{"compound": "HfNbNiGe2 (hafnium niobium nickel germanide)", "space_group": "#12", "system": "substitutional Cu impurity at the Ni site, 1 out of 6", "method": "DFT-r2SCAN", "lattice constant a [Å]": 9.698, "lattice constant b [Å]": 3.884, "lattice constant c [Å]": 9.486, "mean distance from the doped site to its 4 nearest neighbours [Å]": 2.386, "change in volume per atom [%]": 0.354}
{"compound": "chalcopyrite zinc silicon arsenide", "system": "substitutional Ga impurity at the Si site, 25% Ga doping", "method": "DFT-r2SCAN", "lattice constant a [Å]": 5.610, "lattice constant c [Å]": 11.03, "mean distance from the doped site to its 4 nearest neighbours [Å]": 2.434, "change in volume per atom [%]": 1.082}
{"compound": "TaNbRu5Co", "space_group": "P4/mmm", "system": "Ni substituting for Co, 1 in 4", "method": "DFT-PBEsol", "lattice constant a [Å]": 3.830, "lattice constant c [Å]": 7.571, "mean distance from the doped site to its 12 nearest neighbours [Å]": 2.685, "change in volume per atom [%]": 0.073}
{"compound": "Ru2Al3 intermetallic", "space_group": "#139", "system": "substitutional Bi impurity at the Ru site, 1 out of 10", "method": "DFT-r2SCAN", "lattice constant a [Å]": 3.145, "lattice constant c [Å]": 14.36, "mean distance from the doped site to its 14 nearest neighbours [Å]": 2.943, "change in volume per atom [%]": 5.011}
{"compound": "silver zinc tin sulfide", "space_group": "#121", "system": "substitutional Ti impurity at the Sn site, 1 out of 4", "method": "DFT-r2SCAN", "lattice constant a [Å]": 5.478, "lattice constant c [Å]": 12.07, "mean distance from the doped site to its 4 nearest neighbours [Å]": 2.290, "change in volume per atom [%]": -1.240}
{"compound": "ordered In0.2Ga0.8As", "space_group": "#119", "method": "DFT-r2SCAN", "lattice constant a [Å]": 4.066, "lattice constant c [Å]": 28.84}
{"compound": "Cr", "space_group": "Im-3m", "method": "DFT-r2SCAN", "lattice constant a [Å]": 2.828, "observed": "a = 2.88 Å (bulk)"}
{"compound": "PVS4", "space_group": "P-1", "method": "rVV10", "lattice constant a [Å]": 3.313, "lattice constant b [Å]": 6.015, "lattice constant c [Å]": 6.544}
{"compound": "FeIrRhPd intermetallic", "space_group": "#99", "method": "DFT-r2SCAN", "lattice constant a [Å]": 2.733, "lattice constant c [Å]": 7.438}
{"compound": "Ba3SiO", "space_group": "#74", "system": "substitutional Ge impurity at the Si site, 1 out of 6", "method": "DFT-r2SCAN", "lattice constant a [Å]": 7.564, "lattice constant b [Å]": 10.78, "lattice constant c [Å]": 7.576, "mean distance from the doped site to its 5 nearest neighbours [Å]": 3.418, "change in volume per atom [%]": 0.073}
{"compound": "Sc4Si3 (scandium silicide)", "space_group": "#220", "system": "substitutional As impurity at the Si site, 1 out of 12", "method": "DFT-r2SCAN", "lattice constant a [Å]": 8.185, "mean distance from the doped site to its 8 nearest neighbours [Å]": 2.851, "change in volume per atom [%]": -0.133}
{"compound": "Ir2PdSn4 intermetallic", "space_group": "#166", "method": "DFT-r2SCAN", "lattice constant a [Å]": 4.205, "lattice constant c [Å]": 28.25, "density [g/cm³]": 11.12, "mean distance to the nearest neighbour [Å]": 2.702, "shortest distance between two atoms [Å]": 2.641}